## InSb3S3Te3 (Pm)
r2SCAN+D3(BJ) results
density: 5.516 g/cm³
mean distance to the nearest neighbour: 2.699 Å
lattice constant a: 7.034 Å
lattice constant b: 4.065 Å
lattice constant c: 10.37 Å
β of the conventional cell: 103.2 °

## monoclinic tetrafluorosilane (SiF4) (C2/c, no. 15)
r2SCAN+D3(BJ) results
density: 2.547 g/cm³
mean distance to the nearest neighbour: 1.561 Å
lattice constant a: 8.799 Å
lattice constant b: 4.236 Å
lattice constant c: 8.172 Å
β of the conventional cell: 117.0 °
experiment: SiF4 (I-43m): density = 2.18 g/cm³

## tetragonal AlV3 (P4/mmm, no. 123)
DFT (r2SCAN) results
density: 5.463 g/cm³
mean distance to the nearest neighbour: 2.617 Å
lattice constant a: 4.094 Å
lattice constant c: 3.261 Å
shortest distance from V to another atom: 2.617 Å

## monoclinic UCa2Sb2O10 (C2/m, no. 12)
hybrid DFT (HSE06) results
density: 5.583 g/cm³
mean distance to the nearest neighbour: 1.924 Å
lattice constant a: 13.36 Å
lattice constant b: 5.757 Å
lattice constant c: 5.663 Å
β of the conventional cell: 99.71 °

## VW3Se7Te (P3m1)
r2SCAN+D3(BJ) results
density: 8.434 g/cm³
mean distance to the nearest neighbour: 2.533 Å
lattice constant a: 3.331 Å
lattice constant c: 26.29 Å
mean distance from the V site to its 6 nearest neighbours: 2.563 Å

## rock-salt zinc(II) sulfide, -2.4% biaxial strain parallel to (001)
DFT (r2SCAN) results
density: 5.117 g/cm³
mean distance to the nearest neighbour: 2.471 Å
shortest distance from Zn to its first shell of neighbours: 2.471 Å
longest distance from Zn to its first shell of neighbours: 2.590 Å
strain normal to the (001) plane: 2.279 %
experiment: unstrained ZnS (wurtzite, P63mc): density = 4.09 g/cm³ (natural mineral)

## Y3FeIn5 (P-62m)
DFT (PBEsol) results
remark: not the ground state
density: 7.206 g/cm³
mean distance to the nearest neighbour: 2.862 Å
lattice constant a: 7.429 Å
lattice constant c: 4.323 Å
mean distance from the Fe site to its 9 nearest neighbours: 2.838 Å

## hexagonal MgGe2 (P6/mmm, no. 191)
DFT (PBEsol) results
density: 4.997 g/cm³
mean distance to the nearest neighbour: 2.792 Å
lattice constant a: 4.661 Å
lattice constant c: 2.995 Å
shortest distance from Mg to another atom: 2.995 Å

## monoclinic Mg6S2Se3Te (Pm, no. 6)
DFT (r2SCAN) results
density: 3.055 g/cm³
mean distance to the nearest neighbour: 2.520 Å
lattice constant a: 7.251 Å
lattice constant b: 4.197 Å
lattice constant c: 10.26 Å
β of the conventional cell: 90.36 °

## orthorhombic BiSc5 (Cmmm, no. 65)
DFT (r2SCAN) results
density: 4.951 g/cm³
mean distance to the nearest neighbour: 3.161 Å
lattice constant a: 4.451 Å
lattice constant b: 14.40 Å
lattice constant c: 4.539 Å
mean distance from the Sc site to its 12 nearest neighbours: 3.248 Å

## orthorhombic FeMg3O4 (Cmmm, no. 65)
hybrid DFT (HSE06) results
remark: not the ground state
density: 4.208 g/cm³
mean distance to the nearest neighbour: 2.098 Å
lattice constant a: 5.953 Å
lattice constant b: 8.532 Å
lattice constant c: 2.995 Å
mean distance from the Fe site to its 6 nearest neighbours: 2.145 Å

## orthorhombic ordered Zn0.2Hg0.8S0.4Se0.6 (Imm2, no. 44)
DFT (r2SCAN) results
density: 7.247 g/cm³
mean distance to the nearest neighbour: 2.564 Å
lattice constant a: 4.215 Å
lattice constant b: 4.217 Å
lattice constant c: 30.14 Å
mean distance from the Zn site to its 4 nearest neighbours: 2.482 Å

## tetragonal Zn2RuTi3 (I4/mmm, no. 139), I4/mmm chemical order, 67% hetero-pairs
DFT (r2SCAN) results
density: 6.930 g/cm³
mean distance to the nearest neighbour: 2.681 Å
lattice constant a: 4.394 Å
lattice constant c: 18.64 Å

## Mn2AlPt (P4/mmm)
DFT (r2SCAN) results
remark: not the ground state
density: 9.549 g/cm³
mean distance to the nearest neighbour: 2.694 Å
lattice constant a: 3.810 Å
lattice constant c: 3.976 Å
mean distance from the Pt site to its 12 nearest neighbours: 2.734 Å

## tetragonal Ga5PtRu4 (P4/mmm, no. 123)
DFT (r2SCAN) results
density: 11.49 g/cm³
mean distance to the nearest neighbour: 2.583 Å
lattice constant a: 3.027 Å
lattice constant c: 14.95 Å
mean distance from the Pt site to its 14 nearest neighbours: 2.829 Å

## orthorhombic BiSn2SbTe5 (Cmc2_1, no. 36)
DFT (r2SCAN) results
density: 5.952 g/cm³
mean distance to the nearest neighbour: 2.975 Å
lattice constant a: 4.365 Å
lattice constant b: 19.05 Å
lattice constant c: 16.19 Å
mean distance from the Te site to its first shell of neighbours: 3.293 Å